Simulation summary

monoclinic TaTi2W3Al2 intermetallic (No. 5) / optB88-vdW / DOS within ~0.2 eV of EF: 1.157 states/eV per atom